Computed values

Within rVV10, monoclinic TiAsS4 in P2/m is found to have an electronic density of states near the Fermi level (within about 0.2 eV) of 0.410 states/eV per atom.
hexagonal Ti3Pd3Si2Ge in P-6 was studied in LDA (VWN), where its electronic density of states near the Fermi level (within about 0.2 eV) equals 0.564 states/eV per atom.
Within rMS-RPBEl, AgPbBi2Te4 in P2/m (at 2 GPa) is found to have an electronic density of states near the Fermi level (within about 0.2 eV) of 0.435 states/eV per atom.
Within HSE06, tetragonal CaNi2GeSi in P4/nmm (on the lattice of CaPt2GeSi) is found to have an electronic density of states near the Fermi level (within about 0.2 eV) of 0.407 states/eV per atom.
Within LDA, trigonal Ta2SnS2Se4 in P3m1 is found to have an electronic density of states near the Fermi level (within about 0.2 eV) of 0.561 states/eV per atom.
U2Pt2In in P4/mbm was studied in rev-vdW-DF2+SOC (remark: not the ground state), where its electronic density of states near the Fermi level (within about 0.2 eV) equals 2.166 states/eV per atom, its largest local magnetic moment (spin contribution) equals 1.255 μB and its largest orbital moment magnitude on any atom equals 1.764 μB.
Within TPSS, trigonal HfV2SiC4 in P3m1 (at 16 GPa) is found to have an electronic density of states near the Fermi level (within about 0.2 eV) of 0.607 states/eV per atom.
tetragonal ScIrPdB2 in I-4m2 (on the lattice of ScIrCoB2) was studied in HSE06, where its electronic density of states near the Fermi level (within about 0.2 eV) equals 0.219 states/eV per atom, its Hill shear modulus equals 170.6 GPa, its E_Hill equals 436.2 GPa, its single-crystal elastic constant C11 equals 514.9 GPa, its single-crystal elastic constant C12 equals 293.9 GPa and its single-crystal elastic constant C13 equals 207.9 GPa.
orthorhombic Zr2NbCo2 in Immm was studied in optB88-vdW, where its electronic density of states near the Fermi level (within about 0.2 eV) equals 0.941 states/eV per atom.
rhombohedral Hf3Co4Al in R-3m was studied in LAK, where its electronic density of states near the Fermi level (within about 0.2 eV) equals 0.222 states/eV per atom, its spin polarization near the Fermi level equals 99.14 % and its largest local magnetic moment (spin contribution) equals 1.377 μB.
tetragonal Cu5Zn4Ga in P4/mmm was studied in PBEsol, where its electronic density of states near the Fermi level (within about 0.2 eV) equals 0.234 states/eV per atom.
orthorhombic Ga4N2AsSb in Pmm2 was studied in PBEsol, where its electronic density of states near the Fermi level (within about 0.2 eV) equals 0.186 states/eV per atom.